DFT results

[r²SCAN+U] Co₂NiSiO₄ (Cm, No. 8): averaged Ni self-IFC = 138 N/m, averaged Co self-IFC = 134 N/m, averaged Si self-IFC = 675 N/m, averaged O self-IFC = 279 N/m